Computed values

| crystal | space group | functional | formation energy from the elements [eV/atom] | lab value |
|---|---|---|---|---|
| MgCuAs | F-43m | r2SCAN meta-GGA | -0.40 | - |
| Mo3CoB3 | Cmcm | r2SCAN meta-GGA | -0.48 | - |
| CsBO₂ | R3̄c | r2SCAN meta-GGA | -2.43 | formation enthalpy -972 kJ/mol (298 K) |
| CdBeGe₂As₄ | I4̄ | r2SCANh | -0.17 | - |
| alpha-GaCuO₂ | - | r2SCAN meta-GGA | -1.51 | - |
| TaMg₂N₃ | C2/c | r2SCAN meta-GGA | -1.32 | - |
| SnLa₃S₆ | Cmc2₁ | r2SCAN+rVV10 | -1.98 | - |
| NiZrSi₂ | Cmcm | r2SCAN meta-GGA | -0.77 | - |
| Li₂MoP₂O₈ | P3̄ | r2SCAN+U | -2.43 | - |
| SrV₂O₁₀P₂ | Fdd2 | r2SCAN+U | -2.73 | - |
| BaZrTe3 | Pnma | r2SCAN meta-GGA | -1.48 | - |
| Sc₂GeTe₄ | C2/m | r2SCAN meta-GGA | -1.00 | - |